DFT results

Formula  Case  Method  Remark  Result
solid Cr(C11H14)(CO)3 (C11H14 has SMILES CC1Cc2ccccc2C1C)  molecular crystal, space group P212121, 4 formula units per primitive cell  PBE0-D4//rev-vdW-DF2  the same calculation in rev-vdW-DF2 missed its lab check on differences between like compounds  static sublimation energy without vibrational contributions 103.6 kJ/mol; molar sublimation enthalpy Δ_subH_m(298 K) 97.8 kJ/mol; D4 dispersion contribution to the static sublimation energy 95.0 kJ/mol
the sublimation Mg2(hmds)2(C4H9)2(s) → Mg2(hmds)2(C4H9)2(g) (C4H9 has SMILES [CH2-]CCC)  molecular crystal, space group C2/c, 2 formula units per primitive cell  rev-vdW-DF2  this method missed its lab check on differences between like compounds; this functional's sublimation energies depend on the pseudopotentials  static sublimation energy without vibrational contributions 154.1 kJ/mol; approximate solid-to-gas enthalpy change at 298 K (static energy change − 2RT) 149.1 kJ/mol; crystal dissociation energy into unrelaxed monomers 171.6 kJ/mol; negative of the monomer deformation energy in the crystal (−E_def) -17.6 kJ/mol
solid Fe(C14H15)(C5Me5) (C14H15 has SMILES Cc1c2c(c(C)[c-]3cccc13)CCC2)  molecular crystal, space group P-1, 2 formula units per primitive cell  rev-vdW-DF2  this method missed its lab check on differences between like compounds; this functional's sublimation energies depend on the pseudopotentials  static sublimation energy without vibrational contributions 137.4 kJ/mol; molar sublimation enthalpy Δ_subH_m(298 K) 132.8 kJ/mol; crystal dissociation energy into unrelaxed monomers 140.3 kJ/mol; negative of the monomer deformation energy in the crystal (−E_def) -2.9 kJ/mol
sublimation 1/2 La2(OtBu)2(C5H5)4(s) → LaC14H19O(g)  hypothetical molecular crystal isostructural with its erbium counterpart, space group P21/c, 2 formula units per primitive cell  r2SCAN-D4//rev-vdW-DF2  the same calculation in rev-vdW-DF2 missed its lab check on differences between like compounds  static sublimation energy without vibrational contributions 175.4 kJ/mol; molar sublimation enthalpy Δ_subH_m(298 K) 167.8 kJ/mol
solid Co(C13H19N2)2 (C13H19N2 has SMILES CC(C)N=c1cccccc1[N-]C(C)C)  molecular solid, P-1, 2 f.u. per primitive cell  PBE0-D4//rev-vdW-DF2  the same calculation in rev-vdW-DF2 missed its lab check on differences between like compounds  static sublimation energy without vibrational contributions 139.4 kJ/mol; approximate solid-to-gas enthalpy change at 298 K (static energy change − 2RT) 134.4 kJ/mol; D4 dispersion contribution to the static sublimation energy 163.9 kJ/mol
sublimation Ti2(dmae)4(C2H4O2)2(s) → Ti2(dmae)4(C2H4O2)2(g) (C2H4O2 has SMILES [O-]CC[O-])  crystalline molecular solid, P-1 symmetry, primitive-cell Z = 1  r2SCAN-D4//rev-vdW-DF2  the same calculation in rev-vdW-DF2 missed its lab check on differences between like compounds  static sublimation energy without vibrational contributions 159.5 kJ/mol; molar sublimation enthalpy Δ_subH_m(298 K) 154.9 kJ/mol; D4 dispersion contribution to the static sublimation energy 102.1 kJ/mol
solid La(thd)3(bipy)  hypothetical molecular crystal isostructural with its dysprosium counterpart, space group P-1, 2 formula units per primitive cell  r2SCAN+rVV10//rev-vdW-DF2  the same calculation in rev-vdW-DF2 missed its lab check on differences between like compounds  static sublimation energy without vibrational contributions 225.1 kJ/mol; molar sublimation enthalpy Δ_subH_m(298 K) 220.7 kJ/mol
solid Fe(C12H20P)2 (C12H20P has SMILES CCc1[p-]c(CC)c(CC)c1CC)  molecular solid, C2/c, 4 f.u. per primitive cell  PBE0-D4//rev-vdW-DF2  the same calculation in rev-vdW-DF2 missed its lab check on differences between like compounds  static sublimation energy without vibrational contributions 124.5 kJ/mol; approximate solid-to-gas enthalpy change at 298 K (static energy change − 2RT) 119.6 kJ/mol; D4 dispersion contribution to the static sublimation energy 148.9 kJ/mol
sublimation Mg2(C10H18N2P)4(s) → Mg2(C10H18N2P)4(g) (C10H18N2P has SMILES CC(C)(C)c1n[n-]c(C(C)(C)C)p1)  molecular crystal in P21/c with Z = 2 in the primitive cell, ordered approximant of a disordered structure  rev-vdW-DF2  this method missed its lab check on differences between like compounds; this functional's sublimation energies depend on the pseudopotentials  static sublimation energy without vibrational contributions 224.1 kJ/mol; approximate solid-to-gas enthalpy change at 298 K (static energy change − 2RT) 219.1 kJ/mol; crystal dissociation energy into unrelaxed monomers 232.5 kJ/mol; negative of the monomer deformation energy in the crystal (−E_def) -8.4 kJ/mol
sublimation 1/3 Na3(C7H18NSi)3(s) → NaC7H18NSi(g) (C7H18NSi has SMILES CC(C)(C)[N-][Si](C)(C)C)  molecular crystal in P-1 with Z = 2 in the primitive cell, ordered approximant of a disordered structure  rev-vdW-DF2  this method missed its lab check on differences between like compounds; this functional's sublimation energies depend on the pseudopotentials  static sublimation energy without vibrational contributions 159.6 kJ/mol; approximate solid-to-gas enthalpy change at 298 K (static energy change − 2RT) 154.7 kJ/mol
solid Fe(C16H21N) (C16H21N has SMILES CCCCN(Cc1ccc[cH-]1)C[c-]1cccc1)  molecular solid, P21/c, 4 f.u. per primitive cell  r2SCAN+rVV10//rev-vdW-DF2  the same calculation in rev-vdW-DF2 missed its lab check on differences between like compounds  static sublimation energy without vibrational contributions 119.5 kJ/mol; approximate solid-to-gas enthalpy change at 298 K (static energy change − 2RT) 114.6 kJ/mol
solid Y(hmds)(C10H9)2 (C10H9 has SMILES Cc1cc2cccc[c-]2c1)  hypothetical molecular crystal isostructural with its gadolinium counterpart, space group P21/c, 4 formula units per primitive cell  rev-vdW-DF2  this method missed its lab check on differences between like compounds; this functional's sublimation energies depend on the pseudopotentials  static sublimation energy without vibrational contributions 148.7 kJ/mol; approximate solid-to-gas enthalpy change at 298 K (static energy change − 2RT) 143.7 kJ/mol; crystal dissociation energy into unrelaxed monomers 153.7 kJ/mol; negative of the monomer deformation energy in the crystal (−E_def) -5.0 kJ/mol